| Compound | Method | Remark | Thermodynamic energy threshold E_thr at 0 K [eV] |
|---|---|---|---|
| gas-phase dissociative electron attachment e⁻ + ReO(NMe2) → Re(NMe2) + O⁻ | r²SCAN-D4//ωB97X-D3(BJ) | not checked against measurements | 5.92 |
| the gas-phase dissociative ionization e⁻ + Ag(NH3) → Ag⁺ + NH3 + 2 e⁻ | B2GP-PLYP-D3(BJ)//ωB97X-D3(BJ) | not checked against measurements | 7.79 |